Computed values

With DFT (PBEsol), we obtain for Ga2InP3 (space group P3m1) a ρ_calc of 4.404 g/cc, a mean nearest-neighbour distance of 2.380 Å, an a of 3.946 Å, a c of 9.708 Å and a mean distance between the indium site and the 4 closest atoms of 2.494 Å.

Calculations on Hf1 N2 Zr1 (space group Fdd2, #43) with DFT (PBEsol) yield a ρ_calc of 10.69 g/cc, a mean nearest-neighbour distance of 2.247 Å, an a of 10.82 Å, a b-axis length of 10.88 Å and a c of 6.286 Å.